r2SCAN+rVV10 run on bare Co(0001), Si atom (in SiH; bonded to H, and to 3 Co of the surface) of the adsorbed product of the step SiH3* → SiH2* + H* (earlier: SiH4 dissociates at its bond to H), coverage 1.19 per nm² (remark: the product may have lower forms) finished: Si–H bond length = 1.49 Å, length of the shortest bond from silicon to surface cobalt = 2.20 Å, max. Si-Co bond length (adsorbate-substrate) = 2.25 Å, vertical offset Δz from the highest non-H atom of the pre-adsorption surface = 1.8 Å
PBEsol at r2SCAN's lattice run on theta-Al2O3 in C2/m, Si on Al's site next to interstitial H, charge 0, C1 symmetry finished: silicon–hydrogen bond distance in the defect center = 1.518 Å